Simulation summary

Q: What does PBE0 give for a complex of a titanium atom occupying a hafnium lattice site and a hafnium monovacancy (Ti_Hf–V_Hf) in ferroelectric orthorhombic HfO2 (remark: the host may rearrange around Ti_Hf–v_Hf(0); Ti_Hf–v_Hf can rearrange into a lower defect; v_Hf(0) can rearrange into a lower defect; the host may rearrange around v_Hf(0); v_Hf can rearrange into a lower defect)?
A: The binding energy for Ti_Hf^{×} + V_Hf^{×} -> (Ti_Hf-V_Hf)^{×} (isolated defects minus complex) is 0.52 eV.

Q: What does PBE0 give for a complex of a germanium monovacancy and an oxygen monovacancy (V_Ge–V_O) in rutile GeO2 [P42/mnm] (remark: v_Ge–v_O can rearrange into a lower defect; v_Ge(-4) may not be converged; v_Ge can rearrange into a lower defect)?
A: The binding energy for V_Ge′′′′ + V_O^{••} -> (V_Ge-V_O)′′ (isolated defects minus complex) is 4.53 eV.

Task: estimate the HSE06 result for a complex of a nitrogen atom occupying an oxygen lattice site and a phosphorus atom occupying a silicon lattice site (N_O–P_Si) in α-quartz SiO2 [P3221].
Answer: binding energy for E_F at the VBM (isolated defects minus complex) -0.99 eV, binding energy for E_F at midgap (isolated defects minus complex) 2.42 eV and binding energy for neutral defects (isolated defects minus complex) 5.07 eV

Q: What does r2SCAN give for a complex of a lanthanum atom occupying a zirconium lattice site and interstitial fluorine (La_Zr–F_i) in monoclinic ZrO2 [P21/c] (remark: La_Zr–F_i(+1) can rearrange into a lower defect; the host may rearrange around La_Zr–F_i(+1); a lower state of La_Zr–F_i(+1) may be missing; F_i(+1) can rearrange into a lower defect; F_i can rearrange into a lower defect)?
A: The binding energy for La_Zr^{×} + F_i^{•} -> (La_Zr-F_i)^{•} (isolated defects minus complex) is 2.00 eV.

Task: estimate the HSE06 result for a complex of a carbon-on-silicon antisite defect and interstitial hydrogen (C_Si–H_i) in beta-SiC.
Answer: binding energy for E_F at the VBM (isolated defects minus complex) 1.48 eV, binding energy for E_F at midgap (isolated defects minus complex) 1.48 eV, binding energy for E_F at the CBM (isolated defects minus complex) 1.26 eV and binding energy for neutral defects (isolated defects minus complex) 2.23 eV

Task: estimate the HSE06 result for a complex of a carbon atom occupying a silicon lattice site and interstitial hydrogen (C_Si–H_i) in beta-Si3N4.
Answer: binding energy for E_F at the VBM (isolated defects minus complex) 0.55 eV, binding energy for E_F at midgap (isolated defects minus complex) 1.00 eV and binding energy for neutral defects (isolated defects minus complex) 1.99 eV

Task: estimate the HSE06 result for a complex of a nitrogen atom occupying an oxygen lattice site and interstitial hydrogen (N_O–H_i) in cassiterite (SnO2) (remark: N_O–H_i(+5) may not be converged; the host may rearrange around N_O–H_i(+5); N_O(+4) may not be converged; the host may rearrange around N_O(+4)).
Answer: binding energy for N_O^{••••} + H_i^{•} -> (N_O-H_i)^{•••••} (isolated defects minus complex) -1.05 eV

Task: estimate the HSE06 result for a complex of a germanium atom occupying a gallium lattice site and a phosphorus atom occupying a nitrogen lattice site (Ge_Ga–P_N) in hexagonal GaN.
Answer: binding energy for E_F at the VBM (isolated defects minus complex) -0.02 eV, binding energy for E_F at midgap (isolated defects minus complex) 0.14 eV, binding energy for E_F at the CBM (isolated defects minus complex) 0.14 eV and binding energy for neutral defects (isolated defects minus complex) 0.14 eV